Simulation summary

Compound & Space group & Functional & Volume [Å³ per atom] \\
\hline
Mg2HfZrNi4 & Cmmm & DFT (r2SCAN) & 14.9 \\
Ba2SrAu3Zn6Ga3 & Fmm2 & DFT-PBEsol & 21.1 \\
K2NbCl2Br4 & C2/m & DFT-PBEsol & 28.9 \\
Cu2InAlS3Te & P1 & hybrid DFT (HSE06) & 22.1 \\